{"compound": "orthorhombic KY2NiO5", "space_group": "#71", "method": "r2SCAN+U", "magnetic moment [μB per atom]": 0.11}
{"compound": "tetragonal Ta4W3Ge", "space_group": "#140", "method": "r2SCAN meta-GGA", "atomic volume [Å^3/atom]": 16.9}
{"compound": "monoclinic NaNd2RuO6", "space_group": "#14", "method": "a study of an altermagnet's splitting in HSE06 (with r2SCAN's k-mesh correction)", "remark": "from a coarse k-mesh", "HSE06 mean altermagnetic band splitting [eV]": 0.026}
{"compound": "Ag2TiBr6", "space_group": "P-31m", "method": "r2SCAN+rVV10", "formation energy [eV/atom]": -0.91}
{"compound": "orthorhombic Hf3Fe2Ni2Si4", "space_group": "#44", "method": "r2SCAN meta-GGA", "calculated electronic band gap [eV]": 0.00}
{"compound": "Mg2VO4", "space_group": "Fd-3m", "method": "r2SCAN meta-GGA", "formation energy [eV/atom]": -2.81}
{"compound": "monoclinic Li3MnCl6", "space_group": "#12", "method": "r2SCAN+U", "density [g/cm^3]": 2.36, "formation energy with respect to competing phases [meV atom⁻¹]": 44}
{"compound": "hexagonal FeF3 (ferric fluoride)", "space_group": "#182", "method": "r2SCAN+U", "magnetic moment [μB per atom]": 0.00}